According to LDA, Ba2SrTi3O9 (P-3m1) has a density ρ of 5.985 g/cm3, an average nearest-neighbor distance ⟨dNN⟩ of 2.118 Å, a lattice parameter a of 5.542 Å, a lattice constant c of 6.779 Å, a mean separation ⟨d⟩ between barium and its 12 closest neighbors of 2.777 Å and a mean separation ⟨d⟩ between strontium and its 12 closest neighbors of 2.755 Å.

According to PBEsol, the (111) facet of gamma′-Co3Ti (4.1 Å film) (remark: doubtful) has a surface energy of 2.6 J/m^2.

At the PBE level, a V_Zr^{×} center (site 2 of 3) in zirconium niobium nitride Zr3NbN4 (I4/mmm, #139) (32-atom cell) shows a near-Fermi-level density of states (DOS, window half-width ≈ 0.4 eV) of 0.402 states/eV per atom.

According to PBEsol+D3(BJ), HgZnS2 (P3m1) has an electron effective mass m* of 0.07 m_e.

According to MACE-MPA-0 (machine-learned potential), a neutral Se-on-Pb antisite (next to 4 Se and 2 Te) in Pb2Sn4Se3Te3 (P2/m) (24-atom cell, from the pure elements) has a ΔEf of 1.6 eV.

At the PBEsol level, ScYP2O8 (I-4m2, #119) shows an E_f of -3.1 eV atom⁻¹.

At the LDA level, Br substituting for Se in CdHgSeTe (R3m) (1 in 7) shows a calculated HOMO-LUMO gap of 0.000 eV.

According to PBE, a 2D slab of Ge2CrMoTe6 has a magnetic moment of 0.6 μ_B/atom.

At the LDA level, a V_N^{×} center (next to 1 Si and 2 Ti) in TiSiN2O (P1, #1) (30-atom cell) shows a total magnetization of the cell of 0.999 μB and a maximum site-projected spin moment of 0.391 μB.

At the PBEsol level, intermetallic PtCu3 (C2/m, #12) shows a minimum interatomic distance of 2.529 Å.

At the PBEsol level, a Cd_Zn^{×} center (site 1 of 4) in cadmium zinc sulfide CdZn4S5 (Cm, #8) (30-atom cell) shows a mean outward displacement of first-shell atoms from the defect site of 0.152 Å and a maximum host-atom displacement of 0.158 Å.

At the PBE+D3(BJ) level, a 2D slab of Hg2PBr (R3m, #160) (1 layer) shows a cleavage energy Ecl of 0.3 J/m^2.